Simulation summary

Q: What does optB86b-vdW give for a substitutional Sb impurity at the Te site (site 2 of 2) in Ta2MoSe4Te2 (space group P3m1) (1 in every 8 substituted) (remark: doubtful: it includes the strain energy of another functional's geometry)?
A: The substitution energy is 1.1 eV.

Q: What does r2SCAN meta-GGA give for a neutral As vacancy in NaSeAsS (space group Cc) (relative to the pure elements, supercell of 32 atoms)?
A: The formation energy is 1.9 eV.

Task: estimate the r²SCAN+D3(BJ)-ATM result for a (001)-oriented surface of Sc4In2O (space group I4/mmm) (d_slab = 15.1 Å) (remark: doubtful).
Answer: work function 3.6 eV

Task: estimate the EAM (force field) result for Zr3Ti5Au2Ag2 (space group Imm2) (remark: doubtful: it relaxed to a cell whose proportions differ from the given one's by over 8%).
Answer: shear modulus (Hill average) 25.34 GPa, Young's modulus (Hill average) 70.50 GPa, highest zone-centre vibration of the computed cell 241.2 cm⁻¹, energy of mixing from Zr4AuAg and Ti4AuAg in the P4/mmm structure -37.75 meV/atom, Poisson's ratio (Hill average) 0.391 and longitudinal speed of sound in a polycrystal 4.195 km/s

Task: estimate the DD-RSH-CAM result for a substitutional Mn impurity at the Ca site in CaAl2O4 (calcium monoaluminate) (space group P21/m) (1 in every 4 substituted).
Answer: computed widest gap near the Fermi level 8.380 eV, computed gap between filled and empty levels 8.380 eV, net spin moment of the cell 5 μB and largest spin moment on one atom 4.600 μB

Task: estimate the HSE06 hybrid DFT result for a substitutional Pb impurity at the Sb site (site 3 of 3) in La4Ni3Sb8 (space group Fmm2) (1 in every 16 substituted).
Answer: density of states within about 0.4 eV of the Fermi level 0.386 states/eV per atom

Task: estimate the r2SCAN meta-GGA result for Au2Ag8Zn (space group C2/m).
Answer: shortest distance between two atoms 2.838 Å

As measured, undoped HfO2 (amorphous) has a band gap of 5.7 eV (electron energy loss spectroscopy).
Task: estimate the LDA+U result for Fe substituting for Hf in HfO2 (space group P42/nmc) (25% Fe) (remark: doubtful).
Answer: computed widest gap near the Fermi level 1.530 eV

Q: What does RS-DDH give for a neutral Se vacancy (site 3 of 3) in In4Ga2Te3Se3 (space group P3m1) (supercell size: 36 atoms)?
A: The computed widest gap near the Fermi level is 0.725 eV and the computed gap between filled and empty levels is 0.725 eV.

Task: estimate the optB88-vdW result for Mo4Cr3 (space group I4/mmm).
Answer: density of states within about 0.4 eV of the Fermi level 0.863 states/eV per atom

Q: What does OFR2 give for a neutral W vacancy (site 1 of 4) in TaW4MoN6 (space group P3m1) (relative to the pure elements, supercell of 48 atoms) (remark: doubtful: it includes the strain energy of another functional's geometry)?
A: The formation energy is 1.0 eV.

Q: What does r2SCAN meta-GGA give for a neutral Te vacancy (site 1 of 4) in a sheet of ReTe2 (rhenium ditelluride) (supercell size: 36 atoms) (remark: doubtful)?
A: The electron affinity is 4.0 eV.